With harmonic transition-state theory on RPBE//rev-vdW-DF2, we obtain for the reaction CH3CH* → CH3C* + H* on Ir(100) a log₁₀ of the forward rate constant k_f (s⁻¹) at 200 °C of 12.0, a log₁₀ of the forward rate constant k_f (s⁻¹) at 300 °C of 12.2, a log₁₀ of the forward rate constant k_f (s⁻¹) at 400 °C of 12.4 and a log10 of the backward rate constant in site⁻¹ s⁻¹ at 300 °C and unit coverages of 4.2.